Compound & Space group & Case & Functional & Remark & Result \\
\hline
ordered MoS$_{1.25}$Se$_{0.75}$ & P3m1, No. 156 & - & PBE+D3(BJ) & - & average volume per atom 18 Å3/atom \\
Zr$_{2}$Mo$_{2}$C$_{3}$Si & P6$_{3}$mc, No. 186 & - & DFT (r2SCAN) & - & electronic DOS in a window of about ±0.4 eV centered on the Fermi energy 0.360 states/eV per atom \\
BaCa$_{2}$F$_{6}$ & P$\bar{3}$m1, No. 164 & - & HSE03 & - & calculated energy gap 8.7 eV \\
Mn$_{3}$Al & I4/mmm, No. 139 & -2% (001) biaxial strain & PET-OMat-S (machine-learned potential) & - & average volume per atom 12 Å3/atom \\
AuIn$_{4}$ & Ccce, No. 68 & - & PET-OMAD-S (machine-learned potential) & - & heat of formation -0.1 eV per atom \\
rhombohedral Fe2BiAlO6 & R3, No. 146 & +0.75% uniaxial strain along [0001] & MACE-MPA-0 (machine-learned potential) & - & total energy per atom referenced to zero strain 0.352 meV atom⁻¹; uniaxial stress (+ tensile, − compressive) 1.286 GPa \\
Al$_{3}$PAsSb & P3m1, No. 156 & - & RPBE & - & directionally averaged hole effective mass (harmonic mean) 0.245 m_e \\
ordered Ge$_{1.5}$Si$_{1.5}$N$_{4}$ & C2, No. 5 & -3% (100) biaxial strain & DFT (PBEsol) & - & ⟨σ$_{∥}$⟩ (tension positive) -8.333 GPa \\
ZrHfCN & Cm, No. 8 & +2% (010) biaxial strain & revPBE & - & electronic DOS in a window of about ±0.2 eV centered on the Fermi energy 0.257 states/eV per atom; total energy per atom referenced to zero strain 15.69 meV atom⁻¹; ⟨σ$_{∥}$⟩ (tension positive) 9.670 GPa \\
ScCu$_{2}$InO$_{4}$ & P2/m, No. 10 & - & LAK & doubtful & directionally averaged hole effective mass (harmonic mean) 4.137 m_e \\
Cd$_{2}$CuO$_{3}$ & Immm, No. 71 & - & DFT (PBEsol) & - & heat of formation -0.8 eV per atom \\
Ge$_{2}$Ga$_{2}$Te$_{5}$ & P$\bar{3}$m1, No. 164 & +0.8% (0001) biaxial strain & rev-vdW-DF2 & - & ⟨σ$_{∥}$⟩ (tension positive) 0.590 GPa \\